Computed values

SevenNet-0+D3(BJ) (machine-learned potential) gives MgZn$_{2}$O$_{3}$ (P3m1, No. 156) (P3m1-type order, 33% pairs of dissimilar atoms) an E − E(P63mc ordering) of 0.070 meV per atom.

HSE06 gives ZrSiC$_{2}$ (P3m1, No. 156) (P3m1-type order, 25% pairs of dissimilar atoms) (remark: doubtful: it includes the strain energy of another functional's geometry) an E − E(P63mc ordering) of -40.22 meV per atom.